triclinic TmY7Ac8O24 (P-1); PBEsol; energy to lift an f electron into the empty bands, in the Hubbard-I limit 6.4 eV
rhombohedral TlTmTe2 (R-3m); PBEsol; energy to lift an f electron into the empty bands, in the Hubbard-I limit 6.1 eV